Computed values

[r2SCAN+rVV10] CuZn2GaTe4 [I-42m, tetragonal], point defect Vac_Te×, Te-rich: unrelaxed formation energy E_f = 4.05 eV, variation of the total magnetic moment = 0.0 μB
[r2SCAN+rVV10] Y8SiTe3Se3 [R-3m], neutral Si vacancy, Si-rich: unrelaxed formation energy E_f = 3.94 eV
[r2SCAN] AgInS2 [R-3m, rhombohedral], point defect Vac_Ag×, Ag-rich: unrelaxed formation energy E_f = 0.62 eV
[r2SCAN] In6IrO12 [R-3, rhombohedral], point defect Vac_In×, In-rich: unrelaxed formation energy E_f = 9.80 eV, variation of the total magnetic moment = 1 μB
[r2SCAN] Hf2Ti2C3 [C2/m, monoclinic], point defect Vac_Ti×, Ti-rich: unrelaxed formation energy E_f = 6.27 eV, variation of the total magnetic moment = 0.0 μB
[r2SCAN] Ba4Nb2O9 [P63/m, hexagonal], point defect Vac_O×, site 6h at 0.47 0.04 0.25, O-rich: unrelaxed formation energy E_f = 6.10 eV, variation of the total magnetic moment = 0.0 μB
[r2SCAN] Zn8TeSe7 [F-43m, cubic], point defect Vac_Zn×, site 16e at 0.13 0.13 0.13, Zn-rich: unrelaxed formation energy E_f = 3.45 eV
[r2SCAN] Sr6ZrO8 [Fm-3m], neutral O vacancy, site 24e at 0.21 0 0, O-rich: unrelaxed formation energy E_f = 7.01 eV, variation of the total magnetic moment = 0.0 μB
[r2SCAN] LaNi2Si2 [I4/mmm, tetragonal], point defect Vac_La×, La-rich: unrelaxed formation energy E_f = 4.80 eV, variation of the total magnetic moment = 0.0 μB
[r2SCAN] β-Mn3Al9Si, point defect Vac_Mn×, Mn-rich: unrelaxed formation energy E_f = 1.66 eV, variation of the total magnetic moment = -2.1 μB
[r2SCAN] 54R-ZnS [R3m, rhombohedral], point defect Vac_Zn×, site 3a at 0 0 0.81, Zn-rich: unrelaxed formation energy E_f = 4.80 eV
[r2SCAN] Ga3AlO6 [R-3, rhombohedral], point defect Vac_Al×, Al-rich: unrelaxed formation energy E_f = 14.35 eV, variation of the total magnetic moment = 1 μB